First-principles data

the tantalum nitride Ta₄N₅ in I4/m was studied in r2SCAN meta-GGA, where its crystallographic density D_x equals 13.12 g/cm^3, its ΔE vs. competing phases equals 50 meV per atom, its cohesive energy equals 7.43 eV atom⁻¹ and its density of states at the Fermi energy equals 0.16 per eV per atom. Within r2SCAN+rVV10, the magnesium indium telluride MgIn₂Te₃ in Immm is found to have a crystallographic density D_x of 6.16 g/cm^3, a ΔE vs. competing phases of 62 meV per atom, a cohesive energy of 3.01 eV atom⁻¹ and a density of states at the Fermi energy of 0.29 per eV per atom. Within r2SCAN meta-GGA, GaSnO(BO₃) in Pnma is found to have a crystallographic density D_x of 5.16 g/cm^3, a ΔE vs. competing phases of -18 meV per atom and a cohesive energy of 5.47 eV atom⁻¹. Within r2SCAN+rVV10, RbBS₂ in R3m is found to have a crystallographic density D_x of 2.34 g/cm^3, a ΔE vs. competing phases of 95 meV per atom and a cohesive energy of 4.24 eV atom⁻¹. Within r2SCAN meta-GGA, K₂Mg(SeO₃)₂ in R3̄m is found to have a crystallographic density D_x of 3.62 g/cm^3, a ΔE vs. competing phases of -12 meV per atom and a cohesive energy of 4.04 eV atom⁻¹. intermetallic Zr₃Ru in P4/mmm was studied in r2SCAN meta-GGA, where its crystallographic density D_x equals 7.73 g/cm^3, its ΔE vs. competing phases equals 43 meV per atom, its cohesive energy equals 6.16 eV atom⁻¹ and its density of states at the Fermi energy equals 0.87 per eV per atom. RbAu(SeO₄)₂ in C2/m was studied in r2SCAN+rVV10, where its crystallographic density D_x equals 5.22 g/cm^3, its ΔE vs. competing phases equals -16 meV per atom and its cohesive energy equals 3.57 eV atom⁻¹. Within r2SCAN meta-GGA, orthorhombic NaClO4 in Cmcm is found to have a crystallographic density D_x of 2.57 g/cm^3, a ΔE vs. competing phases of 66 meV per atom and a cohesive energy of 2.94 eV atom⁻¹. In the lab, it shows a density of 2.499 g/cm³ (orthorhombic, 293 K) and a cohesive energy of 2.818 eV per atom. MgAl₂Sb₂Se₄ in P3̄m1 was studied in optB86b-vdW, where its crystallographic density D_x equals 4.38 g/cm^3 and its ΔE vs. competing phases equals 55 meV per atom. Within r2SCAN+rVV10, Rb2Te9 in C2 is found to have a crystallographic density D_x of 5.32 g/cm^3, a ΔE vs. competing phases of 148 meV per atom and a cohesive energy of 2.46 eV atom⁻¹. cadmium selenite (CdSeO₃) in Pnma was studied in r2SCAN meta-GGA, where its crystallographic density D_x equals 5.83 g/cm^3, its ΔE vs. competing phases equals -57 meV per atom and its cohesive energy equals 3.54 eV atom⁻¹. Within r2SCAN meta-GGA, the scandium actinium oxide ScAcO₃ in Imma is found to have a crystallographic density D_x of 7.66 g/cm^3, a ΔE vs. competing phases of -90 meV per atom and a cohesive energy of 7.03 eV atom⁻¹.